DFT results

compound & system & method & remark & segregation energy from the film's middle (negative if favorable) [eV per Hf] \\
\hline
unsupported ultrathin film of rutile-phase TiO$_2$ (P42/mnm) consisting of 6 cation planes parallel to (110) & bare 2×1 supercell of 38 Å² with 1 Hf substituting for Ti, dopants in the surface cation layer & LDA on r2SCAN+rVV10 geometries & the same calculation in r2SCAN+rVV10 missed its lab check & 0.109 \\